Calculated properties

When diffusion of interstitial He in IrSi [No. 62] (kick-out path (He onto the Si site, Si ejected), highest saddle in the [010] direction, He bonded to 4 Si and 6 Ir, with off-lattice host Si) is calculated with r²SCAN, the shortest He-Si interatomic distance is 2.26 Å, the shortest He-Ir interatomic distance is 2.29 Å, the He offset from the closest perfect-lattice Si position (a vacancy) is 1.37 Å and the He jump distance is 1.70 Å.